## wurtzite AlN (P63mc, no. 186), point defect Ca_Al, charge +1, spin 1, about Cs symmetry, nucleus: N with 3 Al at 1.91 to 1.94 Å and 1 Ca at 2.23 Å, with the most spin, mean of 2 alike
r²SCAN on HSE06 geometries results
remark: in a test radical the isotropic part was over 25% off the all-electron value
isotropic hyperfine parameter A_iso of ¹⁴N: 20.5 MHz
¹⁴N anisotropic hyperfine constant b (A∥ = a + 2b): 16.6 MHz

## wurtzite GaN (P63mc, no. 186), (Mn_Ga–H_i) defect complex, charge +1, spin 2, about Cs symmetry, nucleus: N with 4 Ga at 1.98 to 2.02 Å and 1 Mn at 2.43 Å, 2.43 Å from the atom with the most spin
HSE06 results
isotropic hyperfine parameter A_iso of ¹⁴N: 6.50 MHz
¹⁴N anisotropic hyperfine constant b (A∥ = a + 2b): 0.89 MHz
¹⁴N quadrupole coupling constant e²qQ/h: 0.37 MHz
quadrupolar asymmetry parameter η_Q: 0.05
net unpaired spin inside the atomic Voronoi polyhedron: 0.067 electrons
s contribution to the site's PAW-sphere spin magnetisation: 0.009 electrons

## β-Si3N4, point defect Ir_i, charge +2, spin 1/2, about Ci symmetry, nucleus: N with 3 Si at 1.78 to 1.80 Å and 1 Ir at 2.26 Å, 2.26 Å from the atom with the most spin, mean of 2 alike
DD-PBE0 on HSE06 geometries results
isotropic hyperfine parameter A_iso of ¹⁴N: 1.71 MHz
¹⁴N anisotropic hyperfine constant b (A∥ = a + 2b): 0.32 MHz
¹⁴N quadrupole coupling constant e²qQ/h: 0.81 MHz
net unpaired spin inside the atomic Voronoi polyhedron: 0.001 electrons

## h-BN (P63/mmc, no. 194), (B_N–Be_B) defect complex, at the measured lattice, charge 0, spin 1/2, about Cs symmetry, nucleus: N with 3 B at 1.44 to 1.45 Å, 3.33 Å from the atom with the most spin, mean of 2 alike
PBEsol on HSE06 geometries results
isotropic hyperfine parameter A_iso of ¹⁴N: 2.21 MHz
¹⁴N anisotropic hyperfine constant b (A∥ = a + 2b): 0.79 MHz
¹⁴N quadrupole coupling constant e²qQ/h: 0.15 MHz
net unpaired spin inside the atomic Voronoi polyhedron: 0.016 electrons